Calculated properties

[PET-OMat-S (machine-learned potential)] LaKSeTe [R3m], on the lattice of LaTlSeTe: bulk modulus K = 30 GPa
[DFT (PBEsol)] LaVO3 [Imma]: DOS within ~0.2 eV of EF = 0.557 states/eV per atom, spin polarisation near the Fermi level = 92.64 %, maximum local spin moment = 1.712 Bohr magnetons [experiment: LaVO3 (phase not stated): ordered moment 1.31 μB (for V, 4.2 K)]
[r2SCAN meta-GGA] Mg3HgZn3S7 [R3m]: heat of formation = -1.13 eV/atom
[DFT (PBEsol)] AgCu2S2O10 [C2/m], at 2.5 GPa: calculated band gap = 0.00 eV
[HSE06 hybrid DFT] MgHfTiO5 [Cmc21]: calculated direct gap Eg,dir = 5.031 eV
[PET-MAD-S 1.6 (machine-learned potential)] Ta2N [P-31m], +2.4% uniaxial strain along [1-100]: strain energy per atom = 6.001 meV atom⁻¹, σ_uniaxial (tensile > 0) = 6.009 GPa
[MS1] WPd8 [I4/mmm]: DOS within ~0.2 eV of EF = 0.795 states/eV per atom
[DFT (PBEsol)] Cr2Co3Ir3 [Fmmm], +2.25% uniaxial strain along [100] (remark: doubtful): DOS within ~0.2 eV of EF = 1.008 states/eV per atom, spin polarisation near the Fermi level = 26.12 %, maximum local spin moment = 1.601 Bohr magnetons, strain energy per atom = 6.535 meV atom⁻¹, σ_uniaxial (tensile > 0) = 7.071 GPa
[PBEsol+SOC] Co6N [P-31m], spins ferromagnetic: total magnetic moment per atom = 1.14 μ_B/atom
[DFT (PBEsol)] InGaAlTe4 [I-4]: DOS within ~0.4 eV of EF = 0.255 states/eV per atom
[DFT (PBEsol)] LiTaSe2 [P63/mmc], on the lattice of LiTaS2 (remark: without LO-TO splitting): highest optical phonon frequency at Γ = 504 cm-1
[EAM (force field)] TaW4Mo5 [P4/mmm] (remark: without LO-TO splitting): highest optical phonon frequency at Γ = 240 cm-1
[r2SCAN+D3(BJ)] In2Ga4TeS3Se2 [Cm]: conduction-band effective mass = 0.27 m_e
[PET-OMat-S (machine-learned potential)] NiMgAs [F-43m]: mean atomic volume = 16.2 Å³/atom
[r2SCAN meta-GGA] KIn2GaI4 [P2/m]: bulk modulus K = 15 GPa
[DFT (PBEsol)] FeCu2Al4 [R-3m]: heat of formation = -0.29 eV/atom
[HSE06 hybrid DFT] MnTiVO4 [Cm], +1.6% biaxial strain in the (010) plane: maximum local spin moment = 4.482 Bohr magnetons
[HSE06 hybrid DFT] Ag2CdSiS3Te [Pm]: heat of formation = -0.46 eV/atom
[DFT (PBEsol)] ordered Ta0.5Nb0.5C [Pm]: mean atomic volume = 11.0 Å³/atom
[rev-vdW-DF2] ordered PbSi1.5Ge1.5C [R3m]: calculated band gap = 0.00 eV
[SCAN] ordered Hf0.5Zr0.5PtPd2 [P4/mmm] (remark: doubtful: the average over energy may be far from the value at the Fermi level itself, and can even change the other way): DOS within ~0.2 eV of EF = 0.221 states/eV per atom
[DFT-LDA] Ag2In4BiSbS4 [C222]: heat of formation = -0.29 eV/atom
[WC] ordered MgSn0.5Ge0.5P2 [I-4]: heat of formation = -0.31 eV/atom
[r2SCAN+rVV10] ordered CdSnSe1.5Te0.5 [Amm2]: heat of formation = -0.37 eV/atom